At the HSE06 level, the Mg_Ga–Mn_Ga center in α-gallium mononitride (charge -1, spin 2, about Cs symmetry, nucleus: Ga with 4 N at 1.93 to 1.95 Å, 3.18 Å from the atom with the most spin, mean of 2 alike) (remark: the isotropic part lacks core polarization) shows a ⁶⁹Ga A-tensor eigenvalue of least magnitude of 12.7 MHz, a ⁶⁹Ga A-tensor eigenvalue of intermediate magnitude of 13.6 MHz and a largest-magnitude principal value of the ⁶⁹Ga hyperfine tensor of 15.8 MHz.